Computed values

Formula; Space group; Case; Functional; Remark; Result
ordered Hf0.5Zr0.5O2; No. 2; Rh_Hf center, alloy with ordered site occupancies; DFT-HSE06; -; "zero-phonon transition energy for electron capture by the q = 0 defect 3.67 eV; d_FC (electron capture, initial charge state 0) 0.83 eV; avg. phonon energy (e⁻ capture at q = 0) 72 meV; Huang–Rhys factor S (lower bound, electron capture, q = 0) 11.5; classical barrier height E_b for radiationless electron capture at defect charge 0 2.45 eV; luminescence band maximum for radiative capture of an electron by the defect with charge 0 2.84 eV"
m-ZrO2; -; C_O–La_Zr, most stable configuration of each charge state; DFT-HSE06; not checked against measurements; "defect relaxation volume in charge state -1 at E_F = E_VBM 17.2 Å³; Ω_rel for q = -1 with E_F at the conduction-band minimum 17.8 Å³; linear strain dependence of the formation energy under in-plane biaxial tension on (001), defect charge -1, Fermi level pinned at the valence band edge -284 meV/%; strain derivative of the defect formation energy under uniaxial tension along [100], charge state -1, Fermi level at the VBM -69 meV/%"
the W adatom on Si/W-terminated C11b WSi2(110); -; ideal cut; DFT-r2SCAN; "not checked against measurements; its lowest form is W on Si's site plus Si adatom; uses lower magnetic states in which it wasn't relaxed; this ideal face wouldn't be stable in equilibrium"; "Vineyard frequency prefactor, [-110] crossing hop 3.2 THz; absolute value of the imaginary vibrational frequency at the transition state, across [-110] 1.7 THz"
the aqueous cleavage of the Si-H bond of Si(CH3)3-H (a cluster model of hydrogen-rich SiC or SiCO) by F⁻; -; 3 further explicit waters, etchant at 1 mol/L, associative path; ωB97M-V/SMD//B3LYP-D4; this method missed its lab check; "reactant complex (RC) electronic energy relative to infinitely separated reactants -24.1 kJ/mol; electronic energy change from the separated reactants to the first transition state (forming the Si-F bond) 37.8 kJ/mol; first-intermediate (adduct) electronic energy relative to the free reactants 33.5 kJ/mol; electronic energy of TS2 (Si-H bond cleavage) relative to the separated reactants 52.9 kJ/mol; electronic energy of IM2 (bond cleaved, new group attached to the centre) with respect to the isolated reactants 33.5 kJ/mol; electronic energy change from the separated reactants to transition state 3 (hydrogen transfer) 50.8 kJ/mol"
hydroxylated α-cristobalite SiO2(101) (single silanols, 4.9 OH/nm²); -; "band of the Hf-O stretch of OH bonded to Hf and Zr (mixed with the skeletal bend at Zr bonded to three Cl and two O; one mode per cell) at the reacting site after the step Hf-O-H* + ZrCl4 → Hf-O-ZrCl3* + HCl (earlier: HfCl4 binds at O-H and loses Cl as HCl, then H2O replaces the grafted group's Cl with OH, releasing HCl (three times)), simulation cell of 1.6 nm²"; rev-vdW-DF2; "not checked against measurements; the product may have lower forms"; integrated IR absorption intensity per cell, polarised along the surface normal 1.4 km/mol
amorphous In-Zn oxide (In:Zn = 2:1); -; "O atom (neighbours Zn at 1.96 Å (which has 4 O), Zn at 2.01 Å (4 O), Zn at 2.09 Å (3 O), In at 2.11 Å (5 O); 2.73 Å from the defect) at an O vacancy holding one H (charge -1; as H on metal; the missing O was bonded to 2 In and 2 Zn; nearest metals Zn at 1.8 Å, In at 1.8 Å, Zn at 2.3 Å, In at 2.3 Å and Zn at 3.3 Å)"; LAK ΔSCF on r²SCAN geometries; "not checked against measurements; a learned potential made the glass; the structure isn't a minimum in HSE06; it may ionize in a larger cell; metals trap two of the electrons, and in HSE06 such forms are almost never as stable as charge +1; without the cell's charged background, about 0.2 eV higher per unit of positive charge"; O 1s chemical shift in binding energy, referenced to the average of all O sites in the defect-free film 0.05 eV
HCO on the methylcyclopentadienyl-modified Ru(0001) slab (initial MeCp surface density 1.9 per nm²); -; A = 1.59 nm²; r²SCAN+rVV10//rev-vdW-DF2; "the same calculation in rev-vdW-DF2 missed its lab check on clean surfaces; an adsorbed state may be short-lived"; energy of formation from CH4(g), H2O(g) and H2(g) 1.16 eV
I/Si(100), coverage 5.1 I nm⁻², adsorbed on the clean p(2×2) buckled-dimer reconstruction; -; removal of one surface atom as SiI2(g), cell area 1.18 nm²; RPBE//r²SCAN+rVV10; "not checked against measurements; an upper bound"; minimum removal energy over the sites sampled, any ligands coming from the surface 3.57 eV
perovskite cell of 8 SrTiO3 units with co-substitution of 1 Sr by Ca and 1 Ti by Zr; -; 1 SQS cell, stress = 0; r²SCAN+rVV10; "not checked against measurements; the perovskite cell's tilts and polarity may come from its cation order"; E_form from 0.875 perovskite-type SrTiO3 and 0.125 perovskite-type CaZrO3 76.9 meV per formula unit
clean Pt(111); -; ordered monolayer of the alkyne C10H18 (R-C≡CH → RCC* + ½ H2, R = octyl), 1-molecule cell, 5 molecules/nm²; r²SCAN+rVV10 on rev-vdW-DF2 geometries; "this kind of calculation missed its lab check; such changes were mostly too negative"; work function shift relative to the uncoated surface -2.30 eV
O adsorbed on clean ZrN(100), coverage 28.6 nm⁻²; -; cell area 0.84 nm²; r²SCAN+rVV10; "a rebuilt layer, which a real surface needn't reach; its electronic state is in doubt; the slab may be too thin"; "⟨q_Bader⟩ before modification, surface Zr sites taking up 5 added O 1.99 e; mean Bader charge of surface Zr bonded to 5 added O, after modification 2.60 e; mean d(Zr–N) of intact back bonds, pre-modification, surface Zr receiving 5 added O 2.251 Å; avg. Zr-N back bond length, modified surface, intact bonds, surface Zr with 5 added O 2.300 Å"
Nb on Hf's site near the interface of monoclinic HfO2(001) on amorphous SiO2; -; interface 2 + 1.0 Å into m-HfO2, 7 oxygen neighbours; DFT-HSE06; one site in one model; "total spin magnetization in charge state -1 2 μ_B; nearest-neighbor distance of the Nb atom, to O, charge state -1 1.983 Å; partial charge of the niobium atom from intrinsic atomic orbitals, charge state -1 1.33 e; peak single-atom spin from Hirshfeld population analysis, on Nb, in the -1 charge state 1.46 μ_B"
aqueous cleavage of the Ge-O bond of Ge(GeH3)(OH)2-OGeH3 (a cluster model of germanium's native oxide) by H2O2 (keeping its O-O bond); -; plus 3 explicit H2O, etchant conc. 1 M, proceeding associatively; ωB97M-V/SMD//B3LYP-D4; this method missed its lab check; electronic energy of the product complex relative to the isolated reactants -30.4 kJ/mol
S on O's site near the interface of amorphous HfO2 on monolayer WS2; -; 3.0 Å into the amorphous HfO2 from interface 1, at a site bonded to 3 Hf; TASK; "one site in one model; includes a wider rearrangement of the stack; not converged with the cell's size; the same calculation in HSE06 missed its lab check"; "effective Hubbard correlation energy U of the defect at charge +3 -1.70 eV; effective Hubbard correlation energy U of the defect at charge +2 1.83 eV; effective Hubbard correlation energy U of the defect at charge +1 -2.35 eV"
interstitial-type H defect near the interface of an orthorhombic Hf0.5Zr0.5O2(100) layer on non-crystalline Al2O3; -; depth of 5.4 Å in amorphous Al2O3 from interface 2, 1 O neighbor(s) in charge state +1, 2 Al neighbor(s) in charge state -1; DFT-HSE06; "one site in one model; this method missed its lab check"; isotropic 1H hyperfine splitting constant of the atom bearing the most spin density, in the 0 charge state 1287.9 MHz
CaF2; No. 225; La_Ca–La_Ca, most stable configuration of each charge state; DFT-HSE06; "the pair may not be bound; the supercell may bias an open shell's anisotropy; not checked against measurements"; "(+2/+1) charge transition level above the VBM at -1.5% hydrostatic volume change 7.638 eV; (+2/+1) charge transition level above the VBM at +1.5% hydrostatic volume change 7.670 eV; ε(+2/+1) − E_VBM at -2% (001) biaxial strain, lowest-energy orientation 7.497 eV; ε(+2/+1) − E_VBM at +2% (001) biaxial strain, lowest-energy orientation 7.551 eV; ε(+2/+1) − E_VBM for the lowest-energy orientation under [110] uniaxial stress at -1% strain 7.621 eV; ε(+2/+1) − E_VBM for the lowest-energy orientation under [110] uniaxial stress at +1% strain 7.638 eV"
β-Si3N4; -; Rh_i center, charge state 0, total spin 1/2, approximate point group C1; DD-PBE0 on HSE06 geometries; -; "sum of N atomic spin populations 0.13 electrons; sum of Rh atomic spin populations 0.88 electrons; sum of Si atomic spin populations -0.01 electrons"
AlN (0001) face with adsorbed fluorine (F/top-layer Al atomic ratio = 0.75); -; "C atom (bonded to H, N and C; C-N 1.35 Å, C-C 1.37 Å) of intact adsorbed pyridine, surface coverage 1.00 nm⁻²"; r²SCAN ΔSCF on r²SCAN+rVV10 geometries; "its lab check passed, but had no case like this; the slab has an unscreened polarization field; the slab's own field lowers the top's lines by roughly 0.55 eV against the substrate's; a bond of the surface opens"; E_B(C 1s) (adsorbate-free surface E_vac = 0, calibrated to one experimental line) 291.86 eV
amorphous mixed oxide of indium, gallium and zinc in the atomic proportions 1:3:6; -; "O atom (bonded to 1 Ga and 3 Zn; 3.99 Å from the defect) at interstitial H (charge -1; as a hydroxyl; nearest metals Zn at 2.4 Å, Ga at 2.4 Å, Zn at 2.5 Å, Zn at 2.6 Å and Ga at 2.6 Å)"; HSE06 on r²SCAN geometries; "such values missed their lab check; a learned potential made the glass; metals trap two of the electrons, and in HSE06 such forms are almost never as stable as charge +1; includes a lasting rearrangement of the glass"; ¹⁷O C_Q 2.58 MHz
isolated graphene monolayer; -; one impact of a neutral 25 eV H atom, normal incidence, impact parameters 1.10 Å and 1.11 Å to two topmost C atoms, T = 0 K, at maximum force on the projectile; r²SCAN+rVV10 on r²SCAN geometries; "not checked against measurements; one trajectory, not a mean"; potential energy relative to the slab at rest and the projectile at infinity 2.98 eV
amorphous mixed oxide of indium, gallium and zinc in the atomic proportions 1:1:2; -; "O atom (of a hydroxyl; neighbours Ga at 1.87 Å (which has 4 O), In at 2.16 Å (5 O); H at 1.006 Å; 1.01 Å from the defect) at interstitial H (charge +1; as a hydroxyl; nearest metals Ga at 2.5 Å, Zn at 2.6 Å, Ga at 2.7 Å, In at 2.7 Å and In at 2.8 Å)"; DFT-r2SCAN; "not checked against measurements; a learned potential made the glass; includes a lasting rearrangement of the glass; without the cell's charged background, about 0.2 eV higher per unit of positive charge; with the core hole its sign may differ"; "initial-state O 1s binding energy relative to the average for oxygen in the defect-free film 0.50 eV; initial-state O 1s core-level shift (CLS) from the same atom's binding energy in the pristine structure 1.02 eV"
reaction SiH3N(CH3)2* → N(CH3)2* + SiH3* on Si-terminated CoSi2(111) precovered with 4.0 (Cp) per nm²; -; A = 1.49 nm²; RPBE//rev-vdW-DF2; "an adsorbed state may be short-lived; the layer has a lower arrangement that the search missed; the barrier may be too high, as the path starts above the reactants' lowest state; the barrier may be too low, as DFT didn't follow the whole path; the reactant is unbound in this method, so this means little"; forward barrier E_a,fwd, referenced to the adsorbed reactant 2.79 eV
luzonite-type Ga0.75Al0.25As; -; Cr_Ga center, chemically ordered alloy, elemental reservoirs (Δμ_i = 0 for all species); r²SCAN with HSE06 band edges; not checked against measurements; "formation energy (E_F = E_g/2) 1.54 eV; preferred defect charge q with the electron chemical potential at mid-gap 0.00 e"
wurtzite-phase AlN(0001) layer between two platinum (111) contacts held at the same potential; -; 8 cation planes thick, fcc Pt strained to fit the film, abrupt single-domain model, with 2/3 N added for each outermost cation at its top interface, polarized toward the top interface, planes counted from the interface that the polarization points away from; r²SCAN+rVV10; "not checked against measurements; an electrode reconstructed"; "Bader charge averaged over the cations in cation plane 7 2.40 e; Bader charge averaged over the cations in cation plane 8 2.38 e"
amorphous mixed oxide of indium, gallium and zinc in the atomic proportions 2:3:1; -; "O atom (of a hydroxyl; neighbours Zn at 1.97 Å (which has 4 O), In at 2.14 Å (5 O), In at 2.55 Å (6 O); H at 0.974 Å; 0.97 Å from the defect) at interstitial H (charge +1; as a hydroxyl; nearest metals Zn at 2.3 Å, Ga at 2.6 Å, In at 2.6 Å, In at 2.7 Å and Ga at 2.9 Å)"; DFT-r2SCAN; "such values missed their lab check; a learned potential made the glass"; "¹⁷O C_Q -4.35 MHz; quadrupolar asymmetry 0.62"
amorphous mixed oxide of indium, gallium and zinc in the atomic proportions 3:1:1; -; "O atom (bonded to 2 In and 1 Ga; to 2 In, 1 Ga and 1 Zn without the defect; 2.29 Å from the defect) at an O vacancy (charge +2; the missing O was bonded to 1 In and 2 Ga; nearest metals Ga at 2.1 Å, Ga at 2.2 Å, In at 2.8 Å, In at 3.4 Å and In at 3.5 Å)"; LAK on r²SCAN geometries; "such values missed their lab check; a learned potential made the glass"; ¹⁷O C_Q 4.53 MHz
HfN; No. 225; free-standing (110) slab, 0.48 nm thick,, 3-layer slab; PBEsol on rescaled r²SCAN geometries; this method missed its lab check on elements' work functions; electron work function 3.71 eV
Al; No. 225; Br_i center, most favorable position, Br 4-fold coordinated by Al; DFT-r2SCAN; rough, from a coarse k-mesh; relaxation volume 39.2 Å³
reaction TiCpCl3* → TiCpCl2* + Cl* on Al-terminated Al3Ti(110) precovered with 7.1 CH3 per nm²; -; A = 1.4 nm²; harmonic transition-state theory on r²SCAN+rVV10//rev-vdW-DF2; "the same calculation in rev-vdW-DF2 missed its lab check on clean surfaces' barriers; an adsorbed state may be short-lived; the layer has a lower arrangement that the search missed; the saddle has no imaginary mode on a rigid slab; the program warned about an electronic state; the search may have missed a lower arrangement of the layer; the layer is metastable; may be too fast, as any rise to the separated fragments isn't counted"; "decadic logarithm of the forward rate coefficient in s⁻¹ at 200 °C 5.0; decadic logarithm of the forward rate coefficient in s⁻¹ at 300 °C 6.4; decadic logarithm of the forward rate coefficient in s⁻¹ at 400 °C 7.4"
amorphous SiO2 with one OH group to six Si (modelled as Si36O75H6); -; one Cl2 molecule; r²SCAN+rVV10; "not checked against measurements; the glass is a bond-switching model; in some cells a lower path may be missing, or counted from a lower form of the glass"; "overall permeation barrier along the optimal minimum-energy path (MEP) through the glass, referenced to the isolated gas species (5-cell median) 1.19 eV; E_perm incl. ZPE (top of easiest path through the glass vs. free gas, median of 5 cells) 1.22 eV; median diffusion barrier over 5 cells (highest point on the lowest-barrier path through the glass, relative to the lowest-energy site) 1.79 eV; ZPVE-corrected diffusion energy barrier (top of the easiest percolation path through the glass, lowest-energy site taken as zero, median over 5 cells) 1.81 eV"
wurtzite GaN; No. 186; Mg_Ga–Si_Ga, charge 0, atom: Mg with 4 N at 2.02 to 2.09 Å, part of the defect; PBEsol ΔSCF on r²SCAN geometries; "such values missed their lab check, which had only other elements; the frozen core may make Mg's shifts 10 to 20% too large"; ΔE_B(Mg 2p) relative to Mg_Ga (q = -1) 0.57 eV
TaC; Fm-3m; Be migration by the vacancy mechanism, on Ta's site, paired with a vacancy of Ta; RPBE on r²SCAN geometries; "not checked against measurements; the lowest pair isn't fully relaxed"; vacancy–solute binding energy, positive for attraction -0.09 eV